AgMo$_{3}$ (space group P2/m, monoclinic); DFT-PBEsol; lowest optical phonon at the zone centre (negative if imaginary): 53.67 cm⁻¹
SnAl$_{4}$Ni (space group P4/mmm, tetragonal); PET-OMat-S (machine-learned potential); lowest optical phonon at the zone centre (negative if imaginary): 85.83 cm⁻¹
ZrMgTeO$_{6}$ (space group P312, trigonal); PET-MAD-S 1.6+D3(BJ) (machine-learned potential); lowest optical phonon at the zone centre (negative if imaginary): 55.15 cm⁻¹
B20 RuGe (space group P2$_{1}$3, cubic), biaxial ε$_{∥}$ = +2.25%, (111) plane; DFT-r2SCAN; lowest optical phonon at the zone centre (negative if imaginary): 116.5 cm⁻¹; mean lattice thermal conductivity at 300 K: 7.459 W/(m K); lattice thermal conductivity across the c axis at 300 K: 7.321 W/(m K); lattice thermal conductivity along the c axis at 300 K: 7.735 W/(m K); mean lattice thermal conductivity at 300 K with a single isotope of each element: 7.684 W/(m K)
CdSn2I6 (space group C2/m), +1% uniaxial strain along [100], other dimensions held; r2SCAN+rVV10; lowest optical phonon at the zone centre (negative if imaginary): 20.65 cm⁻¹
Bi$_{2}$SSe$_{2}$ (space group R-3m, rhombohedral); rVV10; lowest optical phonon at the zone centre (negative if imaginary): 38.40 cm⁻¹
MgK$_{2}$H$_{3}$F (space group Immm, orthorhombic), biaxial ε$_{∥}$ = -1%, (001) plane; DFT-r2SCAN; lowest optical phonon at the zone centre (negative if imaginary): 115.2 cm⁻¹; mean electronic relative permittivity: 2.630; long-wavelength refractive index (mean over directions): 1.622
MoGe (space group P213); DFT-HSE06; lowest optical phonon at the zone centre (negative if imaginary): 94.14 cm⁻¹
SnTi$_{3}$O$_{8}$ (space group P-43m, cubic); PET-OMat-S (machine-learned potential); lowest optical phonon at the zone centre (negative if imaginary): -210.6 cm⁻¹
NiSc$_{2}$Sb (space group Amm2, orthorhombic); PET-OMat-S (machine-learned potential); lowest optical phonon at the zone centre (negative if imaginary): 84.34 cm⁻¹
AuH$_{4}$WNS$_{4}$ (space group I-4, tetragonal), cell parameters taken from AgH$_{4}$WNS$_{4}$; rVV10; lowest optical phonon at the zone centre (negative if imaginary): -174.8 cm⁻¹
Ru$_{2}$V (space group Immm, orthorhombic); MACE-MPA-0 (machine-learned potential); lowest optical phonon at the zone centre (negative if imaginary): 57.55 cm⁻¹
W$_{2}$YNaO$_{8}$ (space group I-4, tetragonal), cell parameters taken from NaBiW$_{2}$O$_{8}$; DFT-HSE06; lowest optical phonon at the zone centre (negative if imaginary): 85.99 cm⁻¹
MoV$_{5}$ (space group C2/m, monoclinic); DFT-PBEsol; lowest optical phonon at the zone centre (negative if imaginary): 180.0 cm⁻¹
ZnPb$_{2}$Se$_{2}$Te (space group P-3m1, trigonal), cell parameters taken from Pb$_{2}$CdSe$_{2}$Te; DFT-r2SCAN; lowest optical phonon at the zone centre (negative if imaginary): -72.73 cm⁻¹
Hg$_{5}$Se$_{4}$Te (space group R3m, rhombohedral), under uniaxial strain of -2.4% in the [0001] direction; DFT-PBEsol; lowest optical phonon at the zone centre (negative if imaginary): 14.58 cm⁻¹